RPA, on RPBE's structures predicts that the orthorhombic TbThNi2 (001) surface in Amm2, orthorhombic has an adsorption energy of CO in the random phase approximation of -1.85 eV. RPA, on RPBE's structures gives the (101) surface of Hf3BN2 in Immm an adsorption energy of CO in the random phase approximation of -1.94 eV. RPA, on RPBE's structures predicts that the CsCl-type HfRu (110) surface has an adsorption energy of CO in the random phase approximation of -1.89 eV. RPA, on RPBE's structures predicts that the monoclinic Sc5Cu2 (100) surface in C2/c, monoclinic has an adsorption energy of CO in the random phase approximation of -2.58 eV. RPA, on RPBE's structures gives the tetragonal MgZnS2 (112) surface in P-4m2, tetragonal (sites: 1) an adsorption energy of CO in the random phase approximation of -0.41 eV. RPA, on RPBE's structures predicts that the tetragonal RbZn2Sb2 (001) surface in I4/mmm, tetragonal (remark: relaxed again to a volume 10% larger than its try's) has an adsorption energy of CO in the random phase approximation of -0.07 eV. RPA, on RPBE's structures predicts that the orthorhombic NbV2P (001) surface in Cmcm, orthorhombic has an adsorption energy of CO in the random phase approximation of -3.45 eV. RPA, on RPBE's structures predicts that the (0001) surface of Hf2InC MAX phase in P63/mmc has an adsorption energy of CO in the random phase approximation of -2.38 eV. RPA, on RPBE's structures predicts that the monoclinic InGaTe3 (010) surface in Cc, monoclinic (sites: 1) (remark: relaxed again to a volume 10% larger than its try's) has an adsorption energy of CO in the random phase approximation of -0.21 eV. RPA, on RPBE's structures gives the (201) surface of ZrTi2VC4 in Cmmm (sites: 2) an adsorption energy of CO in the random phase approximation of -0.62 eV. RPA, on RPBE's structures predicts that the tetragonal ScVSi (001) surface in P4/nmm, tetragonal has an adsorption energy of CO in the random phase approximation of -1.30 eV. RPA, on RPBE's structures gives the (001) surface of Pd5Au2Sb in I4/mmm an adsorption energy of CO in the random phase approximation of -1.06 eV. RPA, on RPBE's structures predicts that the cubic PtAlGe (111) surface in F-43m, cubic has an adsorption energy of CO in the random phase approximation of -0.47 eV. RPA, on RPBE's structures gives a (001) slab of cuprostibite (dicopper antimonide) an adsorption energy of CO in the random phase approximation of -0.40 eV. RPA, on RPBE's structures predicts that the (10-14) surface of HfTiN2 in R-3m (sites: 1) has an adsorption energy of CO in the random phase approximation of -0.53 eV. RPA, on RPBE's structures predicts that the (110) surface of YRe2SiC in Cmcm has an adsorption energy of CO in the random phase approximation of -2.59 eV.